Calculated properties

1. Ta4Ir5In [Pmmm]: r²SCAN mean net atomic charge of Ta from Bader analysis 1.37 e, mean net atomic charge of Ir from Bader analysis -1.23 e, mean net atomic charge of In from Bader analysis 0.68 e
2. EuAuIn [Pnma]: r²SCAN mean net atomic charge of Eu from Bader analysis 1.32 e, mean net atomic charge of Au from Bader analysis -1.37 e, mean net atomic charge of In from Bader analysis 0.06 e
3. PdAuBi6 [R-3]: r²SCAN+rVV10 mean net atomic charge of Pd from Bader analysis -0.58 e, mean net atomic charge of Au from Bader analysis -0.70 e, mean net atomic charge of Bi from Bader analysis 0.21 e
4. Pd5PtBi2 [Pbam]: r²SCAN mean net atomic charge of Pd from Bader analysis -0.19 e, mean net atomic charge of Pt from Bader analysis -0.50 e, mean net atomic charge of Bi from Bader analysis 0.72 e
5. SrCuN [Pnma]: r²SCAN mean net atomic charge of Sr from Bader analysis 1.43 e, mean net atomic charge of Cu from Bader analysis 0.18 e, mean net atomic charge of N from Bader analysis -1.62 e
6. C8H12Br2O4 [P21/c]: r²SCAN+rVV10 mean net atomic charge of C from Bader analysis 0.53 e, mean net atomic charge of H from Bader analysis 0.07 e, mean net atomic charge of O from Bader analysis -1.19 e, mean net atomic charge of Br from Bader analysis -0.12 e
7. Ba2Co4Si5 [Cmcm]: r²SCAN mean net atomic charge of Ba from Bader analysis 1.14 e, mean net atomic charge of Co from Bader analysis -0.56 e, mean net atomic charge of Si from Bader analysis -0.01 e
8. MoCr4Pt [F-43m]: r²SCAN mean net atomic charge of Mo from Bader analysis 0.30 e, mean net atomic charge of Cr from Bader analysis 0.26 e, mean net atomic charge of Pt from Bader analysis -1.32 e
9. ordered Mg4In2.5Ga0.5 [I-4]: r²SCAN mean net atomic charge of Mg from Bader analysis 1.39 e, mean net atomic charge of In from Bader analysis -1.86 e, mean net atomic charge of Ga from Bader analysis -1.79 e
10. SrIrGe2 [Cmcm]: r²SCAN mean net atomic charge of Sr from Bader analysis 1.38 e, mean net atomic charge of Ir from Bader analysis -1.25 e, mean net atomic charge of Ge from Bader analysis -0.07 e
11. La2Ga3Al2 [Cmcm]: r²SCAN mean net atomic charge of La from Bader analysis 1.34 e, mean net atomic charge of Ga from Bader analysis -1.12 e, mean net atomic charge of Al from Bader analysis 0.34 e
12. Y8P4S3 [C2/m]: r²SCAN mean net atomic charge of Y from Bader analysis 1.64 e, mean net atomic charge of P from Bader analysis -2.04 e, mean net atomic charge of S from Bader analysis -1.65 e
13. Cs2(SH)Cl [P4/nmm]: r²SCAN+rVV10 mean net atomic charge of Cs from Bader analysis 0.83 e, mean net atomic charge of H from Bader analysis -0.11 e, mean net atomic charge of S from Bader analysis -0.71 e, mean net atomic charge of Cl from Bader analysis -0.84 e
14. Sr2PtAu [P4/mmm]: r²SCAN mean net atomic charge of Sr from Bader analysis 1.36 e, mean net atomic charge of Pt from Bader analysis -1.52 e, mean net atomic charge of Au from Bader analysis -1.20 e
15. Y2TeS2 [P-3m1]: r²SCAN+rVV10 mean net atomic charge of Y from Bader analysis 1.99 e, mean net atomic charge of Te from Bader analysis -1.31 e, mean net atomic charge of S from Bader analysis -1.34 e
16. SrRuGe [P4/nmm]: r²SCAN+rVV10 mean net atomic charge of Sr from Bader analysis 1.28 e, mean net atomic charge of Ru from Bader analysis -0.65 e, mean net atomic charge of Ge from Bader analysis -0.63 e
17. Ca2Au5Ga3 [P-4m2]: r²SCAN mean net atomic charge of Ca from Bader analysis 1.48 e, mean net atomic charge of Au from Bader analysis -0.64 e, mean net atomic charge of Ga from Bader analysis 0.08 e
18. Ba2(O2)F2 [C2/m]: r²SCAN mean net atomic charge of Ba from Bader analysis 1.65 e, mean net atomic charge of O from Bader analysis -0.79 e, mean net atomic charge of F from Bader analysis -0.86 e
19. YCu2 [P6/mmm]: r²SCAN mean net atomic charge of Y from Bader analysis 1.68 e, mean net atomic charge of Cu from Bader analysis -0.84 e
20. CsKNa2I4 [P2/m]: r²SCAN+rVV10 mean net atomic charge of Cs from Bader analysis 0.79 e, mean net atomic charge of K from Bader analysis 0.83 e, mean net atomic charge of Na from Bader analysis 0.87 e, mean net atomic charge of I from Bader analysis -0.84 e
21. Na5NpO4 [C2/m]: r²SCAN+U mean net atomic charge of Na from Bader analysis 0.76 e, mean net atomic charge of Np from Bader analysis 2.37 e, mean net atomic charge of O from Bader analysis -1.46 e
22. C7H5BrN2 [P21/c]: r²SCAN+rVV10 mean net atomic charge of C from Bader analysis 0.27 e, mean net atomic charge of H from Bader analysis 0.18 e, mean net atomic charge of N from Bader analysis -1.34 e, mean net atomic charge of Br from Bader analysis -0.10 e
23. Au2AgGa [P4/mmm]: r²SCAN mean net atomic charge of Au from Bader analysis -0.46 e, mean net atomic charge of Ag from Bader analysis 0.21 e, mean net atomic charge of Ga from Bader analysis 0.71 e
24. In(SH)Se [Cmc21]: r²SCAN+rVV10 mean net atomic charge of In from Bader analysis 1.27 e, mean net atomic charge of H from Bader analysis 0.08 e, mean net atomic charge of Se from Bader analysis -0.82 e, mean net atomic charge of S from Bader analysis -0.53 e
25. Ca8Fe3N8 [C2/m]: r²SCAN mean net atomic charge of Ca from Bader analysis 1.45 e, mean net atomic charge of Fe from Bader analysis 0.57 e, mean net atomic charge of N from Bader analysis -1.66 e
26. ordered Ga0.75Al0.25 [I4/mmm]: r²SCAN mean net atomic charge of Ga from Bader analysis -0.23 e, mean net atomic charge of Al from Bader analysis 0.68 e
27. C22H22Cl2CuN2O8S2 [P-1]: r²SCAN+rVV10 mean net atomic charge of Cl from Bader analysis 3.30 e
28. AlCrO3 [R-3]: r²SCAN+U mean net atomic charge of Al from Bader analysis 2.59 e, mean net atomic charge of Cr from Bader analysis 1.87 e, mean net atomic charge of O from Bader analysis -1.49 e
29. Ti2AlSb3 [P-4m2]: r²SCAN mean net atomic charge of Ti from Bader analysis 1.22 e, mean net atomic charge of Al from Bader analysis 0.82 e, mean net atomic charge of Sb from Bader analysis -1.08 e
30. CuInP2Se6 [P-31c]: r²SCAN+rVV10 mean net atomic charge of Cu from Bader analysis 0.48 e, mean net atomic charge of In from Bader analysis 1.20 e, mean net atomic charge of P from Bader analysis 0.40 e, mean net atomic charge of Se from Bader analysis -0.41 e
31. Ba(BF4)(PF6) [P-62m]: r²SCAN mean net atomic charge of Ba from Bader analysis 1.83 e, mean net atomic charge of B from Bader analysis 2.53 e, mean net atomic charge of P from Bader analysis 4.01 e, mean net atomic charge of F from Bader analysis -0.84 e
32. Sr4CaH10 [R-3m]: r²SCAN mean net atomic charge of Sr from Bader analysis 1.52 e, mean net atomic charge of Ca from Bader analysis 1.54 e, mean net atomic charge of H from Bader analysis -0.76 e